Within r2SCAN+U ΔSCF, scaled to measurement, calcite CaCO3 is found to have an est. first 4f-to-5d transition energy of Ce(III) in absorption of 3.86 eV.

the Hf2Si(312) surface [I4/mcm, no. 140] was studied in GGA-PBEsol, where its work function Φ equals 3.88 eV.

Within r²SCAN, K3ErF6 [P21/c, no. 14] is found to have an E_form of -3.61 eV/atom.

Within r2SCANh, HgCdO2 [C2/m, no. 12] is found to have a calculated direct gap Eg^dir of 1.80 eV, a density ρ of 8.95 g/cm³ and an E_hull (compound itself excluded from the hull) of -17 meV/atom.